First-principles data

Σ83 (735)[11-2] symmetric tilt grain boundary in fcc Au
functional: r2SCAN + Landauer transport
remark: this method missed its lab check
ASR (area-specific resistance): 0.299 fΩ m²
mean reflection coefficient for electrons: 20.7 %
Landauer G/A: 0.6914 ×10¹⁵ S/m²

AlN(0001) with 3/4 ML NH2 and 1/4 ML NH3 on the top-layer Al atoms, dicarbonyl(methylcyclopentadienyl)(nitrosyl)molybdenum adsorbed, A = 1.00 nm² per cell
functional: transition-state theory on ωB97M-V//r2SCAN+rVV10
remark: not checked against measurements; the polar slab has an unscreened field
Arrhenius desorption activation energy of the intact molecule at 250 °C: 0.65 eV
log10[k_des,mol (s⁻¹)] at 150 °C: 10.0
log10[k_des,mol (s⁻¹)] at 250 °C: 11.5
log10[k_des,mol (s⁻¹)] at 350 °C: 12.5
log10[k_des,mol (s⁻¹)] at 450 °C: 13.2

H in-diffusion saddle point at the (110)-oriented Nb surface, H coverage 1.6 atoms/nm², between the most stable subsurface sites at depths of up to 2.15 Å and 2.15–4.3 Å
functional: rev-vdW-DF2
maximum host-atom displacement: 0.13 angstrom
E_strain(host): 0.18 eV

CH3CH(CH3)O(a) → CH3CHCH3(a) + O(a) on the Si-terminated (111) face of TiSi2, Strukturbericht C54
functional: r2SCAN+rVV10//rev-vdW-DF2
remark: the same calculation in rev-vdW-DF2 missed its lab check
forward barrier E_a,fwd, referenced to the adsorbed reactant: 1.08 eV

bare NiSi(010), in the setting Pnma, whose b is the shortest axis, Si atom (in C6H18N3Si; bonded to 3 N, and to Si of the surface) of reacted SiH(NMe2)3 (split into C6H18N3Si (on Si) and H (on Ni)), coverage 0.89 per nm²
functional: RPBE ΔSCF on r2SCAN+rVV10 geometries
remark: its lab check passed, but had no case like this; the thin slab distorts; the surface is metastable, as it has a lower form; other products may be lower
Si 2p3/2 binding energy (referenced to the Fermi level, calibrated to one measured line): 101.42 eV
silicon 2p3/2 core-electron binding energy shift (ΔCEBE) from the same level in the substrate: 1.74 eV

HfCl4* on rutile SnO2(110) fluorinated with 4.7 on-top and 4.7 bridging F per nm², non-dissociative adsorption, θ = 0.78 nm⁻²
functional: r2SCAN+rVV10
remark: partly dissociated, with a bond stretched by over 18%; a bond of the surface opens
adsorbate net charge from Bader analysis: 0.21 e
adsorbate-induced shift of the vacuum level: 0.20 eV

InCl3 adsorbed on fluorinated monoclinic HfO2(-111), with 18.3 F per nm², coverage 0.76 per nm², intact
functional: ωB97M-V//r2SCAN+rVV10
remark: not checked against measurements; partly dissociated, with a bond stretched by over 18%; counts from the monomer, though the vapour can be largely dimers; the surface is metastable, as it has a lower form; a bond of the surface opens
adsorption energy (negative if bound): -1.23 eV

the reaction SiHOC(CH3)(CHC(CH3)(O))* → acac* + SiH* on Ru(0001), acac: acetylacetonate
functional: harmonic transition-state theory on optB88-vdW//rev-vdW-DF2
remark: the same calculation in rev-vdW-DF2 missed its lab check on barriers
base-10 logarithm of the forward reaction rate constant in s⁻¹ at 200 °C: 8.8
base-10 logarithm of the forward reaction rate constant in s⁻¹ at 300 °C: 9.6
base-10 logarithm of the forward reaction rate constant in s⁻¹ at 400 °C: 10.2
log10 of the site-normalized backward rate constant in s⁻¹ at unit coverages, 300 °C: 9.4